DFT results

| Crystal | Case | Functional | Remark | Bonded F–B distance [Å] | r(F_ads–Hf_surf) [Å] | z coordinate relative to the highest non-hydrogen atom of the slab without adsorbate [Å] |
|---|---|---|---|---|---|---|
| fluorinated m-HfO2(-111) at a coverage of 18.3 F atoms nm⁻² | F atom (bonded to B, and to Hf of the surface) of intact adsorbed BF3, at a coverage of 0.76/nm² | r2SCAN+rVV10 | the surface is metastable, as it has a lower form; a bond of the surface opens | 1.47 | 2.20 | -0.1 |